With PBE, we obtain for the tetragonal lanthanum niobate (001) surface (8.8 Å film) a mean NN distance of 1.962 Å, a distance between the top and bottom atomic planes of the slab of 7.630 Å and a min. internuclear distance of 1.832 Å.
With PBEsol, we obtain for the As2GaIn3P2 (010) surface [Cm] (10.4 Å film) a mean NN distance of 2.467 Å, a distance between the top and bottom atomic planes of the slab of 9.016 Å and a min. internuclear distance of 2.320 Å.
With PBE+D3(BJ), we obtain for a sheet of CoNiO4 [P2/m] (1 layer) a mean NN distance of 1.873 Å, a thickness between the outermost atoms of 1.885 Å, an a-axis length of 2.812 Å and a cell length b of 4.875 Å.
With PBEsol, we obtain for a film with its surfaces parallel to the (101) planes of silver(II) oxide (about 8 Å thick, with N for the outermost O) a mean NN distance of 2.040 Å, a thickness between the outermost atoms of 6.588 Å and a nearest-neighbour separation between a substitutional atom and the host film of 1.980 Å.
With PBE, we obtain for a film with its surfaces parallel to the (0001) planes of Cu3Sn (about 9 Å thick, with Au for the outermost Sn) a mean NN distance of 2.624 Å, a thickness between the outermost atoms of 6.376 Å and a nearest-neighbour separation between a substitutional atom and the host film of 2.726 Å.
With PBEsol, we obtain for the (100) surface of PdNiGe [Pmn21] (5.9 Å film) a mean NN distance of 2.403 Å, a distance between the top and bottom atomic planes of the slab of 4.368 Å and a min. internuclear distance of 2.333 Å.
Calculations on the BiZn (010) surface [Pbca] (4.1 Å film) with PBE yield a mean NN distance of 2.642 Å, a distance between the top and bottom atomic planes of the slab of 2.257 Å and a min. internuclear distance of 2.556 Å.
With LDA, we obtain for the AsBrNaY (11-20) surface [R3m] (16.5 Å film) a mean NN distance of 2.779 Å, a distance between the top and bottom atomic planes of the slab of 14.83 Å and a min. internuclear distance of 2.622 Å.
Calculations on the (010) surface of BeZn2S2Se [Imm2] (22.2 Å film) with r2SCAN yield a mean NN distance of 2.198 Å, a distance between the top and bottom atomic planes of the slab of 20.52 Å and a min. internuclear distance of 2.078 Å.
Calculations on the LiMgP (10-10) surface [P-62m] (5.7 Å film) with PBE yield a mean NN distance of 2.481 Å, a distance between the top and bottom atomic planes of the slab of 4.134 Å and a min. internuclear distance of 2.431 Å.
With PBE+D3(BJ), we obtain for a two-dimensional crystal of SSeSn [Cm] (2 layers) a mean NN distance of 2.627 Å, a thickness between the outermost atoms of 9.265 Å and an average layer-to-layer distance of 5.958 Å.
With PBE+D3(BJ), we obtain for a two-dimensional crystal of skippenite (Bi2Se2Te) (3 layers) a mean NN distance of 2.944 Å, a thickness between the outermost atoms of 26.65 Å and an average layer-to-layer distance of 9.683 Å.
With PBE, we obtain for the trigonal tellurium (0001) surface [P3121] (4.0 Å film) a mean NN distance of 2.590 Å, a distance between the top and bottom atomic planes of the slab of 1.403 Å and a min. internuclear distance of 2.590 Å.
Calculations on a two-dimensional crystal of 1T-hafnium disulfide [P-3m1] (3 layers) with PBE+D3(BJ) yield a mean NN distance of 2.537 Å, a thickness between the outermost atoms of 14.46 Å and an average layer-to-layer distance of 5.771 Å.
Calculations on the PdPtSi2 (100) surface [Pmn21] (5.3 Å film) with PBE yield a mean NN distance of 2.408 Å, a distance between the top and bottom atomic planes of the slab of 3.375 Å and a min. internuclear distance of 2.391 Å.
Calculations on the (001) surface of NiSn [Pnma] (8.7 Å film) with PBEsol yield a mean NN distance of 2.520 Å, a distance between the top and bottom atomic planes of the slab of 7.001 Å and a min. internuclear distance of 2.505 Å.
With PBEsol, we obtain for the As5Ga3In2 (11-20) surface [R3m] (4.1 Å film) a mean NN distance of 2.441 Å, a distance between the top and bottom atomic planes of the slab of 2.829 Å and a min. internuclear distance of 2.395 Å.
Calculations on a two-dimensional crystal of S2Se2TaW [Pm] (2 layers) with PBE+D3(BJ) yield a mean NN distance of 2.468 Å, a thickness between the outermost atoms of 9.640 Å and an average layer-to-layer distance of 6.173 Å.
With PBE, we obtain for the Co2NiSi6 (100) surface [I4/mmm] (7.6 Å film) (remark: doubtful: the cells may differ in a second way, such as a distortion that only some of them made, so their differences needn't come from the stated change) a mean NN distance of 2.315 Å, a distance between the top and bottom atomic planes of the slab of 6.056 Å and a min. internuclear distance of 2.264 Å.
Calculations on a film with its surfaces parallel to the (110) planes of tungsten disilicide (about 11 Å thick, with Ta for the outermost W) with PBEsol yield a mean NN distance of 2.579 Å, a thickness between the outermost atoms of 9.110 Å and a nearest-neighbour separation between a substitutional atom and the host film of 2.601 Å.
With r2SCAN, we obtain for the (001) surface of AuNiSn [I4/mmm] (12.5 Å film) a mean NN distance of 2.662 Å, a distance between the top and bottom atomic planes of the slab of 9.904 Å and a min. internuclear distance of 2.627 Å.
With LDA, we obtain for the (110) surface of In2Si2O7 [C2/m] (10.3 Å film) a mean NN distance of 1.710 Å, a distance between the top and bottom atomic planes of the slab of 9.417 Å and a min. internuclear distance of 1.612 Å.
With PBE+D3(BJ), we obtain for a two-dimensional crystal of BiSb3Te6 [Pm] (1 layer) a mean NN distance of 3.019 Å, a thickness between the outermost atoms of 7.480 Å, an a-axis length of 4.257 Å and a cell length b of 7.393 Å.
Calculations on the B1 zinc oxide (110) surface (15.1 Å film) with r2SCAN yield a mean NN distance of 2.081 Å, a distance between the top and bottom atomic planes of the slab of 13.49 Å and a min. internuclear distance of 2.027 Å.
With PBE, we obtain for the tetragonal lanthanum dicarbide (110) surface [I4/mmm] (11.2 Å film) a mean NN distance of 1.745 Å, a distance between the top and bottom atomic planes of the slab of 8.471 Å and a min. internuclear distance of 1.290 Å.
Calculations on the Au2CsRbSe2 (010) surface [Amm2] (10.8 Å film) with PBE yield a mean NN distance of 2.816 Å, a distance between the top and bottom atomic planes of the slab of 7.362 Å and a min. internuclear distance of 2.448 Å.
With PBEsol, we obtain for the pyrite-type palladium diselenide (100) surface (9.3 Å film) a mean NN distance of 2.452 Å, a distance between the top and bottom atomic planes of the slab of 7.716 Å and a min. internuclear distance of 2.389 Å.
Calculations on the (110) surface of Al [Fm-3m] (4.3 Å film) with PBEsol yield a mean NN distance of 2.826 Å, a distance between the top and bottom atomic planes of the slab of 2.823 Å and a min. internuclear distance of 2.823 Å.
Calculations on the NbO4Ti (010) surface [Cmmm] (13.4 Å film) with LDA yield a mean NN distance of 1.925 Å, a distance between the top and bottom atomic planes of the slab of 12.74 Å and a min. internuclear distance of 1.797 Å.
Calculations on the Al3TaTi2 (110) surface [Pmmm] (4.6 Å film) with PBEsol yield a mean NN distance of 2.735 Å, a distance between the top and bottom atomic planes of the slab of 2.582 Å and a min. internuclear distance of 2.620 Å.
Calculations on the (101) surface of YTi2S4I [P4/mmm] (12.4 Å film) with PBEsol yield a mean NN distance of 2.402 Å, a distance between the top and bottom atomic planes of the slab of 11.44 Å and a min. internuclear distance of 2.178 Å.
Calculations on the (11-20) surface of Sn2SbBr [P-6m2] (8.5 Å film) with PBEsol yield a mean NN distance of 2.952 Å, a distance between the top and bottom atomic planes of the slab of 6.616 Å and a min. internuclear distance of 2.900 Å.